Calculated properties

r²SCAN gives cubic nickel disulphide a largest atomic moment of 1.31 μB, a magnetisation of 0.00 T and a lead of parallel spins over the best other order of -89.7 meV per magnetic atom. Experiment gives it an ordered moment of 1.17 μB (for Ni).

r²SCAN gives Ti₆ZnSn (P6̄m2) a largest atomic moment of 0.39 μB, a magnetisation of 0.01 T and a size of the spin polarisation at Fermi level of 4 %.

r²SCAN gives Ti₆IrGa (Pm3̄) a largest atomic moment of 0.45 μB, a magnetisation of 0.34 T, a size of the spin polarisation at Fermi level of 13 % and a lead of parallel spins over the best other order of 7 meV per magnetic atom.

r²SCAN gives AgVCl₅ (P1̄) a largest atomic moment of 0.97 μB, a magnetisation of 0.07 T and a lead of parallel spins over the best other order of 2 meV per magnetic atom.